- anatase titanium(IV) oxide (I4₁/amd), substitutional H impurity at the O site (H_{O}), atoms exchanged with reservoirs of the pure elements: r2SCAN with HSE06 band edges (remark: not checked against measurements) midgap formation energy 2.64 eV, lowest-formation-energy charge state at midgap 1 e
- the gas-phase reaction Bi(NEt2)3 → BiH(NEt2)2 + EtN=CHMe: transition-state theory on ωB97M(2)//PBE0-D3(BJ) (remark: not checked against measurements) log10 k∞ (s⁻¹) at 200 °C -11.2, log10 k∞ (s⁻¹) at 300 °C -6.9, log10 k∞ (s⁻¹) at 400 °C -3.8
- C₂H₄ adsorbed on the bare (110) facet of Mo, not dissociated, surface concentration 0.89E14 cm-2: r2SCAN+rVV10 (remark: this method missed its lab check; at best metastable, as a reacted form is lower in r2SCAN+rVV10) adsorption energy, defined as E(adsorbate/surface) − E(surface) − E(free adsorbate) -2.04 eV
- β-Si3N4(0001) with 6.0 Cl and 6.0 NH per nm², surface Si atom (bonded to 4 N; 3.2 Å below the surface's top heavy atom; one of 9 alike): r2SCAN on r2SCAN+rVV10 geometries Bader charge on Si in the ground state 3.10 e, Bader charge on core-ionised Si, counting the hole's positive charge 3.10 e
- tetragonal PbTiO₃(001) film (space group P4mm) between two short-circuited SrO-terminated SrRuO₃(001) electrodes, 17 cation planes thick, ending in TiO2, cubic perovskite SrRuO3 strained to fit the film, abrupt single-domain model, with Zr in place of all the outermost cations at its top interface: PBEsol with a finer k-mesh on r2SCAN+rVV10 geometries (remark: not checked against measurements) [E(P↑) − E(P↓)]/A 0.42 J/m^2
- Al₃Hf (I4/mmm), complex of one Hf atom on an Al site and one Al vacancy, D0_22 structure: RPBE (remark: not checked against measurements; its lowest form is Hf vacancy plus 2 × Hf on Al's site) Eb for Hf vacancy and 2 × Hf on Al's site (positive means attraction) 1.46 eV
- Hf-substituted rutile TiO₂ (1 Hf_Ti per 8-f.u. cell), pseudomorphic (110) layer, equibiaxial strain -2%, crystal symmetry C2/m: r2SCAN+rVV10 (remark: not checked against measurements; for one orientation of the dopants) strain energy referenced to the fully relaxed, stress-free cell 42.3 meV per formula unit, average in-plane normal stress (positive in tension) -11.7 GPa
- low-density amorphous InGaZnO₄ (5.24 g/cm³), Zn atom (bonded to 4 O; to 5 O without the defect; 2.46 Å from the defect) at an O vacancy (charge 0; the missing O was bonded to 1 In, 1 Ga and 2 Zn; nearest metals Ga at 1.5 Å, In at 1.9 Å, Zn at 2.4 Å, Zn at 2.5 Å and Zn at 3.6 Å): DFT-r2SCAN (remark: not checked against measurements; a learned potential made the glass; with the core hole its sign may differ) initial-state Zn 1s binding energy relative to the average for zinc in the defect-free film 0.64 eV, initial-state Zn 1s core-level shift (CLS) from the same atom's binding energy in the pristine structure 0.26 eV
- SrNi12B6 (R-3m), r2SCAN structure: LAK + Boltzmann transport with a constant relaxation time (remark: the same calculation in r2SCAN missed its lab check on Hall coefficients for a constant mean free path) ordinary low-field Hall coefficient RH for B ∥ a at 295 K (negative for electrons) -1.42 ×10⁻¹⁰ m³/C, low-field ordinary Hall coefficient RH at 295 K for B ∥ c -0.785 ×10⁻¹⁰ m³/C, ordinary RH at 295 K (low-field limit, directional average, negative if electron-like) -1.21 ×10⁻¹⁰ m³/C
- 3C-SiC (F-43m), N on C's site next to interstitial H, in its lowest form at each charge: DD-r2SCAN (remark: the pair may not be bound; not checked against measurements) lowest diagonal component of the elastic dipole tensor in its principal axes, for charge state +2 and a Fermi level at the valence band edge (positive if it swells the crystal) -4.7 eV, intermediate principal component of the defect elastic dipole in charge state +2, Fermi energy at the valence-band maximum, positive for a defect that expands the host 0.1 eV, largest eigenvalue of the defect force-dipole tensor at charge +2, with the Fermi level at the valence band edge (positive when the defect expands the lattice) 2.2 eV
- amorphous In-Ga-Zn-O (In:Ga:Zn = 4:1:1), O atom (bonded to 2 In and 1 Ga; 3.31 Å from the defect) at interstitial H (charge -1; as H on metal; nearest metals In at 1.9 Å, In at 2.1 Å, In at 2.9 Å, In at 3.0 Å and Zn at 3.4 Å): DFT-r2SCAN (remark: such values missed their lab check; a learned potential made the glass; usually not the lowest form at this charge) ¹⁷O quadrupolar coupling constant C_Q 5.18 MHz, electric-field-gradient (EFG) asymmetry η 0.35
- one hydrogen atom introduced into the amorphous Pd₇₈Cu₆Si₁₆ structure, mean across supercells, equilibrium occupancy θ = 0.5 at the most stable site, ideal H₂ gas: DFT-r2SCAN (remark: this method missed its lab check on diffusion barriers; leaves out a cell whose lowest site has an imaginary mode; a learned potential made the glass) log₁₀[p_gas(25 °C)/bar] -3.0, log₁₀[p_gas(100 °C)/bar] -1.1, log₁₀[p_gas(400 °C)/bar] 2.3
- tungsten mononitride (WN) (Pm-3m), Ag diffusing interstitially: RPBE on r2SCAN geometries (remark: not checked against measurements) migration energy for three-dimensional diffusion 3.70 eV, E_sol of Ag at the highest saddle point (μ_Ag = E_bulk) 8.73 eV, energy cost of the true interstitial over the most stable form, where it replaces a host atom on its site 0.81 eV, Em for the direct interstitial mechanism, solute never residing on a host site 2.89 eV
- HfRhSn (P-62c), at the r2SCAN equilibrium geometry: HSE06 + Boltzmann transport with a constant relaxation time (remark: the same calculation in r2SCAN missed its lab check on Hall coefficients for a constant mean free path; so anisotropic that a polycrystal's value can lie far from the mean) ordinary low-field Hall coefficient RH for B ∥ a at 295 K (negative for electrons) -9.07 ×10⁻¹⁰ m³/C, low-field ordinary Hall coefficient RH at 295 K for B ∥ c -15.3 ×10⁻¹⁰ m³/C, ordinary RH at 295 K (low-field limit, directional average, negative if electron-like) -11.2 ×10⁻¹⁰ m³/C
- gaseous Nb(NMe2)2, name: bis(dimethylamido)niobium: PBE0-D3(BJ)//ωB97X-D3(BJ) (remark: the doublet is spin-contaminated, so the true gap may differ much) electronic energy difference E(doublet) − E(quartet) 0.37 eV
- gaseous Rh(NMe2)2⁻, singlet, anion of: bis(dimethylamido)rhodium: PBE0-D3(BJ)//ωB97X-D3(BJ) (remark: a ground state's spin is unsure) singlet–triplet electronic energy gap (ET − ES) 0.00 eV